bare Cu(100), band of the rock of CH3 bonded to Si (the lower in wavenumber of 2 such; 3 modes per cell) at the reacting site after the step SiMe3(NMe2) → SiMe3* + NMe2*, 1.0 nm² cell / rev-vdW-DF2 (remark: not checked against measurements; the product may have lower forms) / out-of-plane IR intensity per cell 0.4 km/mol
the reaction Ru(acac)2(CO)2* → Ru(acac)(CO)2* + acac* on Ru(10-15) precovered with 5.9 O per nm², 1.69 nm² cell, acac: acetylacetonate / RPBE//rev-vdW-DF2 (remark: the layer rearranges into a higher form than its reference, and a lower one may exist; the search may have missed a lower arrangement of the layer; DFT didn't follow the whole path; the reactant is unbound in this method, so this means little) / activation energy (Ea) relative to the adsorbed reactant state 1.04 eV
CaMgSi2O6 with an amorphous structure, one H2O molecule, energetically preferred site in one glass model, centered 1.84 Å from the nearest atom of the unperturbed network, closest approach H–O at 1.55 Å, guest at rest / r2SCAN+rVV10 (remark: a learned potential made the glass; bonds of the glass change; for the intact gas, which may also react with the glass) / net charge of the molecule from Bader analysis -0.07 e / longest molecular bond length 1.027 angstrom / Δr_max of the host atoms 0.84 angstrom / strain energy of the glass network 0.94 eV
amorphous In-Ga oxide (In:Ga = 2:1), In atom (bonded to 6 O at 2.06 to 2.39 Å), defect-free, quenched sample 7 / DFT-r2SCAN (remark: such values missed their lab check, which had only other elements; a learned potential made the glass; the sign means little, as η is near 1) / ¹¹⁵In quadrupolar coupling constant C_Q 264 MHz / electric-field-gradient (EFG) asymmetry η 0.98
amorphous HfO2 with a surface OH concentration of 6.7 per nm², reaction O-Hf(C5H5)(NMe2)2* + H2O → O-Hf(C5H5)(NMe2)(OH)* + HNMe2 (co-reactant's ligand exchange; following O-H* + HfCp(NMe2)3 → O-Hf(C5H5)(NMe2)2* + HNMe2; the grafted Hf is bonded to one O and one OH of the surface), 1.19 nm² supercell / rev-vdW-DF2//r2SCAN+rVV10 (remark: r2SCAN+rVV10 missed its lab check on barriers; a higher saddle may lie on the way; one patch of a glass that a learned potential made; the barrier may be largely the molecule's release from another site) / surface reaction barrier from the adsorbed reactant, E_act 0.67 eV / ΔETS with reactants at infinite separation as reference -0.09 eV / backward barrier from the adsorbed products 1.45 eV
amorphous gallium zinc oxide with an atomic Ga:Zn ratio of 1:1, Ga atom (with a share of the trapped electrons; neighbours O at 1.86 and 1.94 Å; H at 1.59 Å; nearest metal Zn at 2.39 Å; 1.39 Å from the defect) at an O vacancy with one H 2.4 Å away (charge -1; as H on metal; the missing O was bonded to 1 Ga and 2 Zn; the metals nearest to the vacant site are Ga at 1.4 Å, Zn at 1.6 Å, Zn at 1.7 Å, Ga at 3.3 Å and Ga at 3.4 Å) / DFT-r2SCAN (remark: a learned potential made the glass; metals trap two of the electrons) / gain ΔNs in sphere-integrated s-state occupation, referenced to the same atom in the defect-free system 0.11
NiSi [Pnma], randomly placed Ti atoms on Ni sites, concentration 6% on the nickel sublattice, 3.1 per 100 sites overall, frozen ions, orientationally averaged / LDA + Kubo-Greenwood on PBEsol geometries / residual electrical resistivity 110 μΩ cm / concentration-normalised residual resistivity of the defects 35 μΩ cm per % of sites
gaseous InCl2(iPr-amd), name: dichloro(N,N'-diisopropylacetamidinato)indium / ωB97M-V//ωB97X-D3(BJ) / energy change of the cation on relaxation from the neutral geometry -0.33 eV
SiH3 adsorbed on (112)-oriented, Si-terminated tetragonal MoSi2 after prior adsorption of 6.5 Br atoms/nm², supercell area of 1.24 nm² / rev-vdW-DF2 (remark: this method missed its lab check on clean surfaces; the surface itself rearranges; the layer rearranges into a higher form than its reference, and a lower one may exist; the layer has a lower arrangement that the search missed) / formation energy relative to SiH4(g) and H2(g) -0.06 eV / adsorption energy difference from the bare surface (positive if weaker) 0.72 eV
amorphous InGaZnO4 with 6.9 OH per nm², C atom (in C8H20N2OTa; bonded to 2 H, N and C; one of 2 alike) of the adsorbed product of the step O-Ta(NtBu)(NEt2)2* + H2O → O-Ta(NtBu)(NEt2)(OH)* + HNEt2 (earlier: Ta(NtBu)(NEt2)3 binds at O-H and loses NEt2 as HNEt2), coverage 0.86 per nm² / r2SCAN ΔSCF on r2SCAN+rVV10 geometries (remark: its lab check passed, but had no case like this; one small patch, and a learned potential made the glass; the surface is metastable, as it has a lower form; the product may have lower forms) / C 1s core-level binding energy (CLBE, from the surface's pre-adsorption vacuum level, aligned to one measured peak) 289.71 eV
Si0.5Ge0.5(100)-(2×1), with one H on each dimer atom, etch step (*Si)Si(OH)3 + H2O(g) → *SiH + Si(OH)4(g) (H2O breaking the last Si-Si back bond; once the site has reacted with 2 H2O), at the Si that starts bonded to O at 1.63, O at 1.64, O at 1.64 and Si at 2.35 Å, whose 2.35 Å bond breaks, 1.22 nm² cell / HSE06-D3(BJ)//r2SCAN+rVV10 with a ωB97M-V cluster correction (remark: not checked against measurements; may include the relief of strain in an etched pit; one random arrangement of the alloy) / ΣE(isolated products) − ΣE(isolated reactants) -1.05 eV / ΔE (separated reactants → adsorbed products) -1.55 eV / E_des of the gaseous product 0.50 eV
Si, Li–Au complex (Li_i–Au_Si), charge 0, spin 1, about C3v symmetry, nucleus: Li with 9 Si at 2.47 to 2.76 Å and 1 Au at 2.48 Å, part of the defect, 2.48 Å from the atom with the most spin / DFT-HSE06 (remark: the ground state is unsure) / smallest-magnitude principal value of the ⁷Li hyperfine tensor -1.40 MHz / intermediate-magnitude principal value of the ⁷Li hyperfine tensor -1.84 MHz / largest-magnitude principal value of the ⁷Li hyperfine tensor -1.84 MHz
polar orthorhombic (Pca21) ZrO2 with Al on 6.25% of the cation sites and Ta on 6.25% of the cation sites, clamped to the polar phase's (001) plane at 0% biaxial strain, in its own lowest orientation, one quasi-random Zr28Al2Ta2O64 cell / DFT (LDA) (remark: not checked against measurements) / pseudocubic lattice parameter, shortest axis 4.977 angstrom / intermediate-length cell edge in the pseudocubic setting 5.006 angstrom / largest pseudocubic lattice parameter 5.208 angstrom
clean rutile TiO2 (110) surface, ordered monolayer of the carboxylic acid C13H10O2 (R-COOH → RCOO* + H*, R = biphenyl-4-yl, H* on a surface anion), molecules packed at 3.49 per nm², 2 to a cell / r2SCAN+rVV10 on rev-vdW-DF2 geometries (remark: this kind of calculation missed its lab check; sensitive to the slab's thickness; such changes were mostly too negative) / vacuum level shift ΔE_vac on coating, excluding band bending -1.74 eV
amorphous indium zinc oxide with an atomic In:Zn ratio of 1:2, Zn atom (neighbours O at 1.88, 1.98 and 2.08 Å; H at 1.60 Å; nearest metal Zn at 2.58 Å; 1.6 Å from the defect) at interstitial H (charge -1; as H on metal; nearest metals Zn at 1.6 Å, Zn at 1.7 Å, Zn at 3.2 Å, Zn at 3.2 Å and Zn at 3.2 Å) / r2SCAN ΔSCF (remark: not checked against measurements; a learned potential made the glass; usually not the lowest form at this charge; without the cell's charged background, about 0.2 eV higher per unit of positive charge) / ΔEB(Zn 2p) with respect to the pristine-film Zn average 0.18 eV
otherwise bare InSb(110), reaction AsH3(g) + CH3* → AsH2* + CH4(g) (exchange with a surface group; the molecule's H atom bonds to the surface group's C atom, and the rest of the molecule stays on the surface) at a surface In atom, with an H-terminated Sb neighbour, 1.80 nm² supercell / transition-state theory on RPBE//r2SCAN+rVV10 (remark: not checked against measurements) / log10 of the reaction rate per free site in s⁻¹ from the gas at 1 Torr and 300 °C -7.9 / log10 of the reaction rate per free site in s⁻¹ from the gas at 1 Torr and 400 °C -6.5 / log10 of the reaction rate per free site in s⁻¹ from the gas at 1 Torr and 500 °C -5.4
Ge, Co substitutional, charge 0, 1 unpaired e⁻, defect conc. 1E20/cm³ / r2SCAN + T-matrix and Boltzmann transport (remark: this method missed its lab check; leaves out scattering by the defect's spin or reorientation) / relative lowering of the 300 K lattice thermal conductivity 44 % / thermal resistivity increment ΔW (300 K) 13 m K/kW
Hf at the Cu(111)/α-Al2O3(0001) coincidence interface with Al-terminated α-Al2O3, A = 0.72 nm² per solute, coincidence lattice of 13:4 surface meshes, azimuthal rotation 13.9°, Al2O3 strained by -4.2% and -4.2% / RPBE (remark: the same calculation in r2SCAN missed its lab check; an idealized interface, with no sites tried inside the Al2O3; the cell's two interfaces act on each other across the thin layer; the fracture surfaces are metastable) / Rice-Wang change in work of separation per solute atom, solute on the Cu fracture surface (negative if embrittling) 1.52 eV
atomic I adsorbed on Ru/Si-terminated CsCl-type RuSi(110) precovered with 14.4 Si per nm², 0.97 nm² cell / rev-vdW-DF2 (remark: the surface itself rearranges) / closest I(ads)–Si(surf) contact 2.52 angstrom
the Ti-terminated C49 TiSi2(010) / 7 atomic planes of Ta-terminated rock-salt TaN(111) / Ti-terminated C49 TiSi2(010) junction, listed from the bottom up, matched at 8:12:8 surface cells, strained by up to 2.9%, each crystal's close-packed rows turned from the last one's by 11° then 11° / LAK + Landauer transport (remark: the same calculation in r2SCAN missed its lab check on sharp joins of pure metals; an idealized interface; may not be converged) / ASR (area-specific resistance) 14.8 fΩ m² / R̄ 76.6 % / specific Landauer conductance (per unit area) 0.05186 ×10¹⁵ S/m²
reaction Ni(CH2CHCH2)(Cp)* → Ni(CH2CHCH2)* + (Cp)* on Al-terminated NiAl(100) / harmonic transition-state theory on RPBE//rev-vdW-DF2 / log₁₀ of the forward rate constant kf (s⁻¹) at 200 °C 12.1 / log₁₀ of the forward rate constant kf (s⁻¹) at 300 °C 12.3 / log₁₀ of the forward rate constant kf (s⁻¹) at 400 °C 12.4 / log10 kb (s⁻¹ per site, unit coverages) at 300 °C 0.7 / log₁₀ of the surface reaction probability per collision from the gas phase at 300 °C 0.0
CuCl (110), ligand transfer Cl* + Sn(acac)2 → acac* + SnCl(acac), which hands acac to a top Cu atom (originally bonded to 3 Cl), 1.60 nm² supercell / r2SCAN+rVV10 (remark: this method missed its lab check on barriers; a higher saddle may lie on the way; a lower path may exist; the saddle may be that of another motion; the whole slab distorted, so it may not be the real surface) / forward activation barrier starting from the adsorbed reactant 1.58 eV / saddle-point energy relative to the separated reactants 0.17 eV / backward barrier from the adsorbed product state 0.77 eV
α-cristobalite SiO2(101) with 4.9 single silanols per nm², band of the rock of CH3 bonded to C (mixed with the Si-O stretch of O bonded to Al and Si; the 2nd highest in wavenumber of 5 such; 3 modes per cell) at the reacting site after the step O-SiMe3* + [AlMe2(OiPr)]2 → O-Al2Me3(OiPr)2* + SiMe4 (earlier: SiMe3(NMe2) binds at O-H and loses NMe2 as HNMe2), 1.6 nm² cell / rev-vdW-DF2 (remark: such values missed their lab check in r2SCAN+rVV10; the product may have lower forms) / harmonic band position averaged over modes with intensities as weights 1098 cm⁻¹
interstitial H near the interface of amorphous Al2O3 on ZnO(11-20), 0.8 Å into ZnO off interface 1, relaxed to 1 O bond(s) at charge +1 and to 2 Zn bond(s) at charge -1 / DFT-r2SCAN (remark: one site in one model; shallow levels aren't counted; its depth differs with its charge) / defect charge q stable over the whole ZnO bandgap 1 e
adsorbed AlH(CH3)2I splitting into adsorbed AlH(CH3)I and CH3 on the η2-CuAl(001) slab (Al/Cu-terminated, axes b < c < a) / r2SCAN+rVV10//rev-vdW-DF2 (remark: this method puts whole depositions too far uphill) / ΔE_rxn (species adsorbed separately) -0.46 eV
the first intermediate in the aqueous oxidation of the Ge-Si bond of GeH(OH)2-SiH3 (a cluster model of SiGe) by H2O2 with F⁻, 3 further explicit waters, etchant at 1 mol/L, its parts already together, multistep oxidation; at this point: with the bond whole / ωB97M-V/SMD//B3LYP-D4 / Wiberg bond order between the central Ge and the leaving Si 0.54 / net atomic charge of the germanium centre from intrinsic atomic orbitals 0.67 e / IAO charge q(Si) of the leaving atom 0.86 e
clean distorted cubic TaN(100) surface with an adsorbed Nb_4 cluster / DFT-PBEsol (remark: a soft, vacancy-free slab, unlike the real crystal; the same calculation in r2SCAN+rVV10 missed its lab check; reactions weren't searched for, so a lower one may exist) / energy of the surface-bond-breaking configuration relative to the lowest-energy intact configuration -0.34 eV
monoclinic ZrO2, La–Ga complex (La_Zr–Ga_Zr), q = -2 / DFT-r2SCAN / Q_O (Bader, single atom at r = 3.1 Å from the defect centre) -1.36 e / average partial charge from Bader analysis of 2 oxygen atoms 3.2 Å away from the defect center -1.33 e / Q_O (Bader, single atom at r = 3.3 Å from the defect centre) -1.31 e / Q_O (Bader, single atom at r = 3.4 Å from the defect centre) -1.30 e / Q_O (Bader, single atom at r = 3.5 Å from the defect centre) -1.35 e / Q_O (Bader, single atom at r = 3.9 Å from the defect centre) -1.35 e
Ir(111)-(2×2) with 0.25 ML of O in fcc sites, surface Ir atom (bonded to 9 Ir, and to O of the adsorbate; 1.2 Å below the adsorbate-free surface's top heavy atom) beside reacted MoOCl4 (split into Cl3MoO (on Ir and O) and Cl (on Ir)), surface concentration Γ = 0.98 nm⁻² / PBEsol ΔSCF on r2SCAN+rVV10 geometries (remark: its lab check passed, but had no case like this; other products may be lower) / Ir 4f7/2 core-level binding energy relative to EF (calibrated against one experimental peak) 60.61 eV / Ir 4f7/2 chemical shift referenced to the substrate's own Ir 4f7/2 line -0.20 eV
Si diffusion along the Rh(111)/Al-terminated α-Al2O3(0001) coincidence interface, periodic interface cell with 3:1 surface cells, 30° between the lattices, Al2O3 strain -2.2% × -2.2% / RPBE (remark: the same calculation in r2SCAN missed its lab check; an idealized interface; the cell's two interfaces act on each other across the thin layer) / segregation energy relative to the most stable site in bulk Rh (negative = favourable) -0.47 eV
the gas-phase dissociation Fe(C6H6)(C4H6)⁺ → Fe(C4H6) + C6H6⁺, ligand: butadiene / ωB97M-V//ωB97X-D3(BJ) (remark: not checked against measurements; the double hybrid and the other functionals disagree) / dissociation energy (T = 0 K) 5.06 eV
(NH2 + H)/AlN(10-10) at full coverage (one NH2 atop each surface Al, one H atop each surface N), band of the antisymmetric N-H stretch of hydrogen-bonded NH2 bonded to Al and Hf (one mode per cell) at the reacting site after the step N-H* + N-Hf(NH2)3* → (N)2Hf(NH2)2* + NH3 (earlier: HfCl4 binds at N-H and loses Cl as HCl, then NH3 replaces the grafted group's Cl with NH2, releasing HCl (three times)), 0.9 nm² surface cell / r2SCAN+rVV10 (remark: the product may have lower forms) / band position (harmonic approximation) 3385 cm⁻¹ / harmonic vibrational frequency upon H-to-D isotopic substitution 2497 cm⁻¹